Computed values

Compound & Space group & System & Functional & Remark & Result & experiment \\
\hline
FePt₂B & Pnma, #62 & on the lattice of FeCo2B & r²SCAN & - & DOS near E_F (about ±0.4 eV) 0.513 states/eV per atom; spin polarisation of the electronic states near the Fermi level -28.52 %; largest local magnetic moment (spin contribution) 2.091 Bohr magnetons & - \\
MgPd5Al4 & P4/mmm & - & HSE06 & - & calculated band-gap energy 0.00 eV & - \\
Sc₄PtAg₃ & P4/mmm, #123 & - & PBEsol & - & lowest zone-centre optic mode frequency (negative when imaginary) 55.62 cm⁻¹ & - \\
RhSb2 & P21/c & +2.4% uniaxial strain along [100], other dimensions held & HSE06 & - & calculated band-gap energy 0.00 eV & - \\
Ti₃NbCu₃ & R3m, #160 & - & SevenNet-0 (machine-learned potential) & - & V/N 15.3 Å³/atom & - \\
In₅GaAlP₇ & R3m, #160 & - & r²SCAN & - & cell parameter a 4.084 angstrom; unit-cell edge length c 70.21 angstrom; density 4.360 g/cc; mean nearest-neighbour distance 2.468 angstrom; minimum first-shell coordination distance d_min of Al 2.356 angstrom; d_max from Al to its first coordination shell 2.457 angstrom & - \\
ZnSe & P63/mmc & - & PBEsol & - & elastic stiffness coefficient c13 58.17 GPa; elastic stiffness coefficient c33 141.9 GPa; elastic stiffness coefficient c44 3.42 GPa; Poisson's ratio (Hill) 0.432 & ZnSe (F-43m): Poisson's ratio 0.28 (polycrystal, CVD) \\
MnRu₂Co & I4/mmm, #139 & - & PBEsol & not the ground state; without LO-TO splitting & highest Γ-point phonon frequency 259 cm⁻¹ & - \\
HfPd8 & I4/mmm & - & GFN1-xTB (tight binding) & - & V/N 16.6 Å³/atom & - \\
CsRb₂MnO₄ & I4̄2m, #121 & - & LDA & doubtful & harmonic average of the effective mass of holes over crystal directions 4.752 m0 & - \\
Fr₄AuBr₃ & Cmmm, #65 & - & PET-MAD-S 1.6+D3(BJ) (machine-learned potential) & doubtful: it relaxed to a cell whose proportions differ from the given one's by over 8% & formation enthalpy -1.57 eV per atom & - \\
Rb₂ZnSnTe₄ & I4̄2m, #121 & -1% uniaxial strain along [001] & r²SCAN & - & calculated minimum direct band gap 1.378 eV & - \\